[r2SCAN] tetragonal Ba₂₄Zr₃RuO₃₁S (space group P4mm): ΔEf = -2.8 eV atom⁻¹
[HSE06] rhombohedral Cd₂SiO₄ (space group R3̄): volume per atom = 15 Å^3/atom
[r2SCAN] NaSrPd4Si4 (space group P4/mmm): magnetic moment per atom = 0.0 Bohr magnetons per atom
[r2SCAN] tetragonal Mg₂VO₃ (space group I4/mmm): magnetic moment per atom = 0.0 Bohr magnetons per atom
[DD-r²SCANH with spin-orbit coupling] orthorhombic InGaS₂ (space group Pmn2₁): computed energy gap = 3.1 eV
[r²SCAN+rVV10] Cu2MgSiTeSe3 (space group Cm), (001) surface: CBM depth below vacuum (semi-local functional) = 3.65 eV, ionisation potential from a semi-local functional = 4.79 eV
[r2SCAN] tetragonal Li₂SrCaAl₆N₈ (space group P4₂/m): computed energy gap = 3.4 eV
[r2SCAN] B1 LaP: density ρ = 5.04 g/cm³, crystal binding energy relative to isolated atoms = 5.49 eV atom⁻¹ [expt.: density = 5.22 g/cm³, cohesive energy = 1050 kJ/mol (heats of formation)]
[HSE06, as a correction to r²SCAN+rVV10] monoclinic Ba₂BeSiO₂N₂(1 0 0) surface (space group C2): HSE06 ionisation potential (IP) = 2.15 eV, depth of the HSE06 conduction band minimum below the vacuum level = -2.00 eV
[r2SCAN] tetragonal Ba₂LaAc₂AsS₄ (space group I4/mmm): density ρ = 5.86 g/cm³, formation energy with respect to competing phases = 19 meV per atom, crystal binding energy relative to isolated atoms = 5.24 eV atom⁻¹, DOS at the Fermi level = 0.32 per eV per atom
[HSE06] LuScO3 (space group R-3): computed minimum direct band gap = 6.38 eV
[r2SCAN] tetragonal Nb₄CoGa(1 0 2) surface (space group P4/mcc), no spin: work function = 3.9 eV
[HSE06] tetragonal Ti₂Pt₂PbSn (space group P4̄m2): computed energy gap = 1.2 eV
[r2SCAN] orthorhombic VW₂B₄(0 1 7) surface (space group Immm): work function = 4.5 eV
[r2SCAN] tetragonal SrMgHf₂O₆(1 0 1) surface (space group P4₂/nmc): surface formation energy = 1.5 J/m^2
[r2SCAN] zircon-type HfSiO₄(1 0 0) surface: ionization potential (IP) = 7.8 eV
[r²SCAN+rVV10] WTe (space group P63/m): density ρ = 9.48 g/cm³, formation energy with respect to competing phases = 55 meV per atom, crystal binding energy relative to isolated atoms = 5.48 eV atom⁻¹, DOS at the Fermi level = 0.55 per eV per atom
[r²SCAN+rVV10] Ag6BiO8(CO3) (space group Cc): maximum local magnetic moment = 0.09 μ_B, saturation magnetization = 0.02 T, modulus of the electron spin polarization P(EF) = 11 %, magnetic energy difference ΔE = E_other − EFM (lowest-energy other order) = 5 meV per magnetic atom
[r2SCAN] monoclinic TaNb₂O₆ (space group P2₁/c): elastic shear modulus = 89 GPa, Young's modulus (Y) = 237 GPa
[G0W0 from r²SCAN] monoclinic Sr₂C₃ (space group C2/m), start: r²SCAN: smallest direct energy gap from single-shot GW with r²SCAN orbitals and eigenvalues = 2.01 eV, difference between the direct and fundamental band gaps (G0W0 from r2SCAN) = 0.08 eV
[r2SCAN] Na2Gd2HfSi3O12 (space group Ibca): volume per atom = 12 Å^3/atom
[PBEsol] T2-MgAl₂C₂: ΔEf = -0.1 eV atom⁻¹
[the study of a defect (r²SCAN+rVV10, against HSE06's band edges)] orthorhombic La₄Te₃S₃ (space group Pmc2₁), Hᵢ center: mid-gap defect formation energy in the most favourable chemical-potential limit = 1.04 eV
[r2SCAN] tetragonal Ba₄Sn₃O₁₀ (space group I4/mmm): elastic shear modulus = 76 GPa, Young's modulus (Y) = 191 GPa